DFT results

Calculations on KAgZnBr4 (P21/m) with r2SCAN+rVV10 yield an electrons per atom (filled shells, K 3p) of 6.0, a band centre from the valence band top (filled shells, K 3p) of -12.74 eV, an electrons per atom (filled shells, Ag 4d) of 9.9, a band centre from the valence band top (filled shells, Ag 4d) of -1.88 eV, an electrons per atom (filled shells, Zn 3d) of 10 and a band centre from the valence band top (filled shells, Zn 3d) of -5.97 eV. Calculations on La4BiSb2N2 (C2/m) with r2SCAN+rVV10 yield an electrons per atom (filled shells, Bi 6p) of 3.3, a band centre from the Fermi level (filled shells, Bi 6p) of -1.99 eV, an electrons per atom (filled shells, Sb 5s) of 1.6, a band centre from the Fermi level (filled shells, Sb 5s) of -8.40 eV, an electrons per atom (filled shells, Sb 5p) of 3.7 and a band centre from the Fermi level (filled shells, Sb 5p) of -1.53 eV. With r2SCAN, we obtain for calcium vanadium nickel phosphide (CaVNiP₂) (I4̄m2) an electrons per atom (filled shells, V 3d) of 4.1, a band centre from the Fermi level (filled shells, V 3d) of -2.15 eV, an electrons per atom (filled shells, Ni 3d) of 8.9, a band centre from the Fermi level (filled shells, Ni 3d) of -2.24 eV, an electrons per atom (filled shells, P 3p) of 4.1 and a band centre from the Fermi level (filled shells, P 3p) of -4.03 eV. With r2SCAN+U+rVV10, we obtain for Ti₄K₄OI₁₂ (Cm) an electrons per atom (filled shells, K 3p) of 6.0, a band centre from the valence band top (filled shells, K 3p) of -13.90 eV, an electrons per atom (filled shells, Ti 3d) of 2.5, a band centre from the valence band top (filled shells, Ti 3d) of -1.64 eV, an electrons per atom (filled shells, O 2p) of 5.0 and a band centre from the valence band top (filled shells, O 2p) of -5.18 eV. With r2SCAN, we obtain for strontium vanadium germanide (SrVGe₃) (P6₃/mmc) an electrons per atom (filled shells, V 3d) of 4.0, a band centre from the Fermi level (filled shells, V 3d) of -1.71 eV, an electrons per atom (filled shells, Ge 4s) of 1.5, a band centre from the Fermi level (filled shells, Ge 4s) of -8.53 eV, an electrons per atom (filled shells, Ge 4p) of 3.0 and a band centre from the Fermi level (filled shells, Ge 4p) of -2.73 eV. With r2SCAN, we obtain for Na8EuSn6 (P21/m) an electrons per atom (filled shells, Eu 5d) of 1.7, a band centre from the Fermi level (filled shells, Eu 5d) of -2.52 eV, an electrons per atom (filled shells, Eu 4f) of 6.9, a band centre from the Fermi level (filled shells, Eu 4f) of -0.27 eV, an electrons per atom (filled shells, Sn 5s) of 1.5 and a band centre from the Fermi level (filled shells, Sn 5s) of -7.08 eV. With r2SCAN, we obtain for neptunium zirconium nitride (NpZr₃N₆) (R3̄) an electrons per atom (filled shells, N 2p) of 3.9 and a band centre from the valence band top (filled shells, N 2p) of -2.60 eV. With r2SCAN, we obtain for cerium praseodymium neodymium nitride (Ce₃Pr₂NdN₆) (C2/m) an electrons per atom (filled shells, Nd 5d) of 1.6, a band centre from the Fermi level (filled shells, Nd 5d) of -2.59 eV, an electrons per atom (filled shells, N 2p) of 4.0 and a band centre from the Fermi level (filled shells, N 2p) of -2.72 eV. Calculations on the Mg-Al-Sn compound Mg₄AlSn (P4/mmm) with r2SCAN yield an electrons per atom (filled shells, Al 3p) of 3.8, a band centre from the Fermi level (filled shells, Al 3p) of -1.70 eV, an electrons per atom (filled shells, Sn 5s) of 1.7, a band centre from the Fermi level (filled shells, Sn 5s) of -7.55 eV, an electrons per atom (filled shells, Sn 5p) of 4.5 and a band centre from the Fermi level (filled shells, Sn 5p) of -2.15 eV. Calculations on the Sc-Cu-In compound Sc₅CuIn₃ (P6₃/mcm) with r2SCAN yield an electrons per atom (filled shells, Sc 3d) of 1.8, a band centre from the Fermi level (filled shells, Sc 3d) of -1.35 eV, an electrons per atom (filled shells, Cu 3d) of 9.7, a band centre from the Fermi level (filled shells, Cu 3d) of -3.31 eV, an electrons per atom (filled shells, In 5s) of 1.3 and a band centre from the Fermi level (filled shells, In 5s) of -5.58 eV. With r2SCAN, we obtain for the V-Mo-Al compound V₆MoAl (Pm3̄) an electrons per atom (filled shells, V 3d) of 4.0, a band centre from the Fermi level (filled shells, V 3d) of -1.45 eV, an electrons per atom (filled shells, Mo 4d) of 5.5, a band centre from the Fermi level (filled shells, Mo 4d) of -2.27 eV, an electrons per atom (filled shells, Al 3p) of 2.6 and a band centre from the Fermi level (filled shells, Al 3p) of -2.71 eV. With r2SCAN, we obtain for vanadium tungsten carbide (VWC) (P3m1) an electrons per atom (filled shells, V 3d) of 3.8, a band centre from the Fermi level (filled shells, V 3d) of -2.71 eV, an electrons per atom (filled shells, W 5d) of 4.8, a band centre from the Fermi level (filled shells, W 5d) of -3.64 eV, an electrons per atom (filled shells, C 2p) of 3.3 and a band centre from the Fermi level (filled shells, C 2p) of -5.48 eV. With r2SCAN, we obtain for the Ta-Rh-Ir-Ga compound TaRhIrGa (I4̄m2) an electrons per atom (filled shells, Ga 4s) of 1.1, a band centre from the Fermi level (filled shells, Ga 4s) of -8.23 eV, an electrons per atom (filled shells, Ga 4p) of 2.4 and a band centre from the Fermi level (filled shells, Ga 4p) of -4.58 eV. Calculations on the Ta-Mn-Fe compound Ta₂MnFe₃ (R3̄m) with r2SCAN yield an electrons per atom (filled shells, Ta 5d) of 4.1, a band centre from the Fermi level (filled shells, Ta 5d) of -2.72 eV, an electrons per atom (filled shells, Mn 3d) of 5.8, a band centre from the Fermi level (filled shells, Mn 3d) of -2.32 eV, an electrons per atom (filled shells, Fe 3d) of 6.7 and a band centre from the Fermi level (filled shells, Fe 3d) of -2.71 eV. Calculations on the Ba-Rh-Cu-Zn compound Ba₄RhCu₂Zn (P6̄m2) with r2SCAN+rVV10 yield an electrons per atom (filled shells, Ba 5p) of 6.0, a band centre from the Fermi level (filled shells, Ba 5p) of -14.11 eV, an electrons per atom (filled shells, Rh 4d) of 8.9, a band centre from the Fermi level (filled shells, Rh 4d) of -1.76 eV, an electrons per atom (filled shells, Cu 3d) of 9.8 and a band centre from the Fermi level (filled shells, Cu 3d) of -2.97 eV. With r2SCAN, we obtain for ScAu2In2 (Pmmn) an electrons per atom (filled shells, In 5p) of 2.3 and a band centre from the Fermi level (filled shells, In 5p) of -3.39 eV. With r2SCAN, we obtain for yttrium scandium selenide (Y₄ScSe₅) (I4/mmm) an electrons per atom (filled shells, Y 4d) of 2.2, an electrons per atom (filled shells, Sc 3d) of 1.9, a band centre from the Fermi level (filled shells, Sc 3d) of -2.90 eV, an electrons per atom (filled shells, Se 4p) of 4.6 and a band centre from the Fermi level (filled shells, Se 4p) of -5.28 eV. With r2SCAN, we obtain for the Ir-Pt compound Ir₅Pt (Cmmm) an electrons per atom (filled shells, Ir 5d) of 7.8, a band centre from the Fermi level (filled shells, Ir 5d) of -3.93 eV, an electrons per atom (filled shells, Pt 5d) of 8.8 and a band centre from the Fermi level (filled shells, Pt 5d) of -4.47 eV. Calculations on La3Ag9Zn2 (Immm) with r2SCAN yield an electrons per atom (filled shells, Zn 3d) of 10 and a band centre from the Fermi level (filled shells, Zn 3d) of -7.52 eV. With r2SCAN, we obtain for Mg2Ag5In2 (Amm2) an electrons per atom (filled shells, Ag 4d) of 9.8, a band centre from the Fermi level (filled shells, Ag 4d) of -5.54 eV, an electrons per atom (filled shells, In 5s) of 1.4, a band centre from the Fermi level (filled shells, In 5s) of -6.32 eV, an electrons per atom (filled shells, In 5p) of 3.2 and a band centre from the Fermi level (filled shells, In 5p) of -3.12 eV. Calculations on AlPuSiH (P6̄m2) with r2SCAN yield an electrons per atom (filled shells, Pu 6d) of 2.4, a band centre from the Fermi level (filled shells, Pu 6d) of -4.21 eV, an electrons per atom (filled shells, Pu 5f) of 5.6, a band centre from the Fermi level (filled shells, Pu 5f) of -0.85 eV, an electrons per atom (filled shells, Al 3p) of 1.8 and a band centre from the Fermi level (filled shells, Al 3p) of -4.75 eV. Calculations on the Ti-Ni-Zn compound TiNi₂Zn (Fm3̄m) with r2SCAN yield an electrons per atom (filled shells, Ti 3d) of 3.1, a band centre from the Fermi level (filled shells, Ti 3d) of -2.43 eV, an electrons per atom (filled shells, Ni 3d) of 8.9, a band centre from the Fermi level (filled shells, Ni 3d) of -2.25 eV, an electrons per atom (filled shells, Zn 3d) of 9.9 and a band centre from the Fermi level (filled shells, Zn 3d) of -7.29 eV. With r2SCAN, we obtain for the V-Mn-Ru-Rh compound VMnRuRh (F4̄3m) an electrons per atom (filled shells, V 3d) of 3.7, a band centre from the Fermi level (filled shells, V 3d) of -2.63 eV, an electrons per atom (filled shells, Mn 3d) of 5.5, a band centre from the Fermi level (filled shells, Mn 3d) of -2.95 eV, an electrons per atom (filled shells, Ru 4d) of 7.4 and a band centre from the Fermi level (filled shells, Ru 4d) of -2.89 eV. Calculations on magnesium vanadium oxide (Mg₂VO₄) (I4₁/amd) with r2SCAN+U yield an electrons per atom (filled shells, V 3d) of 3.0, a band centre from the valence band top (filled shells, V 3d) of -4.30 eV, an electrons per atom (filled shells, O 2p) of 5.2 and a band centre from the valence band top (filled shells, O 2p) of -4.49 eV.